Computed values

c-BN, Co_B center | DD-RSH-CAM | nearest-neighbour Co–N distance, charge state +2 1.77 angstrom | off-centre displacement of the Co atom at charge +2 0.01 angstrom | nearest-neighbour Co–N distance, charge state +1 1.76 angstrom | off-centre displacement of the Co atom at charge +1 0.04 angstrom | nearest-neighbour Co–N distance, charge state 0 1.78 angstrom | off-centre displacement of the Co atom at charge 0 0.01 angstrom
melt-quenched amorphous InGaZnO4 (quench rate 270 K/ps), O atom (bonded to 1 In, 1 Ga and 2 Zn at 1.87 to 2.39 Å), sample 2, generated by quenching, no defect introduced | HSE06 on r2SCAN geometries (remark: such values missed their lab check; a learned potential made the glass) | ¹⁷O quadrupolar coupling constant C_Q 1.87 MHz
gaseous RhF6 | ωB97M-V//PBE0-D3(BJ) | energy of the broken-symmetry doublet relative to the quartet 46.5 kJ/mol
unsaturated bond on a Si atom bonded to three other Si atoms, close to the interface of Si2N2O on Si(001), 1.0 Å into the Si from interface 2, total charge +1, reaction: Si-H + H in a bond of the channel → bare Si + H2 | HISS (remark: one path at one site in one model; the H2 is bound to the site; the same calculation in HSE06 missed its lab check) | reverse barrier 0.37 eV
α-quartz SiO2 in P3221, no. 154, Sn_Si–Cu_i pair, charge +1, atom: Cu with 2 O at 1.89 to 1.92 Å, part of the defect | r2SCAN | ground-state Bader charge of Cu 0.71 e
gas-phase dissociation Hguan → (CH3)2NC(NH)NCH(CH3)2 + iPr, parent molecule: N,N'-diisopropyl-N'',N''-dimethylguanidine | r2SCAN-D4//ωB97X-D3(BJ) (remark: not checked against measurements) | BDE(0 K) 2.89 eV
Ta(CH3)Cl2/Al3Ta(110) (Al-terminated) | r2SCAN+rVV10//rev-vdW-DF2 (remark: the same calculation in rev-vdW-DF2 missed its lab check) | formation energy relative to Ta(s), CH4(g), HCl(g) and H2(g) -2.23 eV
dissociative ionization of gaseous AlHFCl into AlHF + Cl⁺ + 2 e⁻ by electron impact | B2GP-PLYP-D3(BJ)//ωB97X-D3(BJ) (remark: not checked against measurements) | thermodynamic threshold energy at 0 K 17.92 eV
gas-phase bond fission of GeHFCl2 yielding GeHFCl + Cl | PBE0-D3(BJ)//ωB97X-D3(BJ) (remark: not checked against measurements) | BDE(0 K) 3.99 eV
Ir(CH2CHCH2)2(CH2CHCH) adsorbed on Ir(111) | optB88-vdW//rev-vdW-DF2 (remark: the same calculation in rev-vdW-DF2 missed its lab check) | formation energy with Ir(s), CH4(g) and H2(g) as reference states 7.18 eV
WHCl4⁻ + Cl dissociation channel of electron attachment to an isolated WHCl5 molecule | ωB97M-V//ωB97X-D3(BJ) (remark: not checked against measurements; far from the other functionals) | thermodynamic threshold energy at 0 K -1.18 eV
reaction HCO(a) → CO(a) + H(a) on PtSi(011), Si termination, b < a < c axis convention | rev-vdW-DF2 (remark: this method missed its lab check) | reaction barrier measured from the adsorbed reactant 0.75 eV
*AlH → *Al + *H on the mixed Al/Rh-terminated RhAl(110) surface | r2SCAN+rVV10//rev-vdW-DF2 (remark: the same calculation in rev-vdW-DF2 missed its lab check) | reaction barrier measured from the adsorbed reactant 0.37 eV
dissociative ionization of gaseous TiF3(OH) into TiF2(OH) + F⁺ + 2 e⁻ by electron impact | r2SCAN-D4//ωB97X-D3(BJ) (remark: not checked against measurements) | thermodynamic threshold energy at 0 K 23.55 eV
decomposition of chemisorbed or physisorbed Ti(NH2)F3 to surface-bound Ti(NH)F3 and H on N/Ti-terminated TiN(100) | harmonic transition-state theory on optB88-vdW//rev-vdW-DF2 (remark: the same calculation in rev-vdW-DF2 missed its lab check on barriers) | log10(k_1/s⁻¹), forward step, T = 200 °C -1.1 | log10(k_1/s⁻¹), forward step, T = 300 °C 1.3 | log10(k_1/s⁻¹), forward step, T = 400 °C 3.0 | log10 of the reverse rate coefficient in s⁻¹ per surface site at 300 °C, for unit coverages of the reacting species 6.9
non-crystalline Ga-Zn oxide of metal composition Ga:Zn = 5:1, Ga atom (with a share of the trapped electrons; neighbours O at 1.89, 1.98 and 2.05 Å; nearest metal Ga at 2.48 Å; 1.66 Å from the defect) at an O vacancy holding one H (charge -1; as H on metal; the missing O was bonded to 3 Ga; nearest metals Ga at 1.5 Å, Ga at 1.7 Å, Ga at 2.1 Å, Ga at 3.2 Å and Ga at 3.4 Å) | LAK on r2SCAN geometries (remark: such values missed their lab check; a learned potential made the glass; metals trap two of the electrons, and in HSE06 such forms are almost never as stable as charge +1) | ⁷¹Ga quadrupolar coupling constant C_Q -38.9 MHz | electric-field-gradient (EFG) asymmetry η 0.37
aqueous cleavage of the Si-Si bond of SiH2(OH)-SiH2BH3⁻ (a cluster model of boron-doped silicon) by F⁻, extra explicit waters: 3, etchant: 1 M, mechanism: associative | PBE0-D3(BJ)/SMD//B3LYP-D4 (remark: this method missed its lab check; continuum solvation is poor at so high a charge) | activation free energy at 25 °C (largest rise from the reactants or any earlier minimum) 127.7 kJ/mol | per-bond log10 TST rate (rate in s⁻¹) for 1 M etchant at T = 25 °C -9.6
ZnO (P63mc) with Ga on 2.78% of the Zn sites (1.2×10²¹ cm⁻³), periodic array of neutral dopants, at the undoped r2SCAN lattice, no spin-orbit coupling | LAK on r2SCAN geometries (remark: not checked against measurements) | E_F relative to the CB edge 1.181 eV
rutile SnO2 in P42/mnm, Pt on Sn's site, neutral, 1e20 defects/cm³ | r2SCAN + T-matrix and Boltzmann transport (remark: this method missed its lab check) | mean rate of pure mass-difference scattering of phonons by defects at 1.5 THz 0.44 ns⁻¹ | mean rate of pure mass-difference scattering of phonons by defects at 2 THz 2.0 ns⁻¹ | mean rate of pure mass-difference scattering of phonons by defects at 3 THz 29 ns⁻¹ | mean rate of pure mass-difference scattering of phonons by defects at 4 THz 22 ns⁻¹ | mean rate of pure mass-difference scattering of phonons by defects at 6 THz 16 ns⁻¹ | mean rate of pure mass-difference scattering of phonons by defects at 8 THz 13 ns⁻¹
GaN, Pd_Ga center, most stable configuration of each charge state | HSE06 (remark: not checked against measurements) | CTL (+1/0) referenced to the valence band edge, cell volume changed hydrostatically by -1.5% 0.584 eV | CTL (+1/0) referenced to the valence band edge, cell volume changed hydrostatically by +1.5% 0.561 eV | ε(+1/0) − E_VBM at -2% biaxial (001) strain 0.384 eV | ε(+1/0) − E_VBM at +2% biaxial (001) strain 0.613 eV | thermodynamic transition level (+1/0) relative to the valence band maximum, uniaxial stress along [100] giving -1% strain, energetically preferred orientation 0.506 eV | thermodynamic transition level (+1/0) relative to the valence band maximum, uniaxial stress along [100] giving +1% strain, energetically preferred orientation 0.568 eV
anatase (TiO2), Mg_Ti–H_i pair, charge -1, atom: Mg with 6 O at 1.99 to 2.13 Å, part of the defect | PBEsol ΔSCF on r2SCAN geometries (remark: such values missed their lab check, which had only other elements; the frozen core may make Mg's shifts 10 to 20% too large) | Mg 2p core-level binding energy shift relative to substitutional Mg on the Ti site in charge state -2 0.20 eV
gaseous CuCl, name: copper monochloride | B2GP-PLYP-D3(BJ)//ωB97X-D3(BJ) (remark: not checked against measurements) | adiabatic ionization potential 10.12 eV | vertical electron affinity 1.29 eV | adiabatic EA 1.33 eV | anion VDE 1.46 eV
Ru(0001) slab with H adatoms in threefold fcc sites at full monolayer coverage, Hf atom (in C11H24HfN3, which has no bond to the surface; bonded to 3 N and 5 C) of reacted HfCp(NMe2)3 (turned into C11H24HfN3 (with H from the slab, with no bond to the surface)), coverage 0.99 × 10¹⁴ cm⁻² | RPBE ΔSCF on r2SCAN+rVV10 geometries (remark: not checked against measurements; other products may be lower; the hole is probably overscreened in this small cell; a charge-transfer final state, so the main line may lie higher; less sure for a transition metal in a compound) | core-level Hf 4f7/2 binding-energy shift (relative to Hf bonded to 3 N and 5 C in gaseous HfCp(NMe2)3, after adding the adsorbate-free surface's work function) 1.01 eV
β-Si3N4(0001) with 6.0 OH and 6.0 NH per nm², carrying the product of O-H* + MoO2(acac)2 → O-MoO2(acac)* + Hacac, reaction MoO2(acac)* + H2 → MoHO(OH)(acac)*, 1.50 nm² cell | rev-vdW-DF2//r2SCAN+rVV10 (remark: not checked against measurements; the slab has a lower form) | activation barrier relative to the adsorbed state 1.49 eV | energy of the transition state with respect to the separated reactants 1.45 eV | adsorbed-product state energy with respect to the isolated reactants 0.39 eV
the reaction SiCl3* → SiCl2* + Cl* on Cu(111) | harmonic transition-state theory on optB88-vdW//rev-vdW-DF2 (remark: the same calculation in rev-vdW-DF2 missed its lab check on barriers) | log10(k_1/s⁻¹), forward step, T = 200 °C 10.0 | log10(k_1/s⁻¹), forward step, T = 300 °C 10.5 | log10(k_1/s⁻¹), forward step, T = 400 °C 10.9 | log10 of the reverse rate coefficient in s⁻¹ per surface site at 300 °C, for unit coverages of the reacting species 10.3
otherwise clean Si(001)-2×1, band of the bend of GeH bonded to three Si (2 modes per cell) at the reacting site before the step H* + H* → H2(g) (at the two atoms of one dimer (Si-H and Ge-H)), 2.4 nm² cell | r2SCAN+rVV10 | position of the band's lowest-lying mode in the harmonic approximation 557 cm^-1 | harmonic vibrational frequency of the band's highest mode 565 cm^-1
an isolated pair of neutral Ca and Sc atoms, lowest electronic state found, positive if the Sc end is positive | scalar-relativistic r2SCAN | dipole moment at a separation of 0.2 Å -0.66 D | dipole moment at a separation of 0.25 Å -0.50 D | dipole moment at a separation of 0.3 Å -0.63 D | dipole moment at a separation of 0.35 Å -0.66 D | dipole moment at a separation of 0.4 Å 0.47 D | dipole moment at a separation of 0.45 Å 1.55 D
Rh in Fm-3m, no. 225, Rh-site Ga impurity at the 60° dislocation (b = 1/2⟨110⟩), 1/2⟨110⟩(111) slip system, dislocation line along ⟨110⟩, one defect every 8.0 Å along the dislocation | PBEsol (remark: the same calculation in r2SCAN missed its lab check in other metals) | binding energy to the dislocation (positive = attractive) 0.31 eV
amorphous phase of In-Ga-Zn-O with 1:1:4 cation stoichiometry, O atom (bonded to 1 In, 1 Ga and 2 Zn; 3.23 Å from the defect) at an O vacancy (charge +2; the missing O was bonded to 4 Zn; nearest metals Zn at 2.0 Å, Zn at 2.1 Å, Zn at 2.2 Å, Zn at 2.8 Å and Zn at 3.3 Å) | HSE06 on r2SCAN geometries (remark: such values missed their lab check; a learned potential made the glass; the sign means little, as η is near 1) | ¹⁷O quadrupolar coupling constant C_Q 2.15 MHz
beta-Ga2O3, Cu_Ga center, most stable configuration of each charge state | DD-r2SCAN (remark: not checked against measurements) | defect relaxation volume in charge state +1 at E_F = E_VBM 0.8 Å3 | relaxation volume for q = +1, E_F at the CBM 7.9 Å3
amorphous SrTiO3, reaction Sr-O + H2O → Sr-OH + H-O of one molecule with one Sr-O bond, at one 2.59 Å bond picked as typical, with the attacked Sr bonded to 7 O, and the leaving O to 1 Ti and 3 Sr at angles of 106°, 110° and 118° to the bond | rev-vdW-DF2 on r2SCAN+rVV10 geometries (remark: barely checked against measurements; a learned potential made the glass; other bonds change too; probably about 0.2 eV too low, to judge by coupled cluster on molecules; the search is unsure in glasses with a metal; the attacked bond doesn't fully break) | barrier height ΔE‡ relative to the infinitely separated molecule and glass 0.31 eV | transition-state energy above the molecule's lowest state beside the bond 0.37 eV
an isolated pair of neutral Co and Zn atoms, lowest electronic state found, relative to the separate atoms | scalar-relativistic PBE0 (remark: not checked against measurements) | energy relative to the separated atoms at R = 1.2 Å 35.51 eV | energy relative to the separated atoms at R = 1.3 Å 22.77 eV | energy relative to the separated atoms at R = 1.4 Å 14.70 eV | energy relative to the separated atoms at R = 1.5 Å 9.310 eV | energy relative to the separated atoms at R = 1.6 Å 5.803 eV | energy relative to the separated atoms at R = 1.8 Å 1.998 eV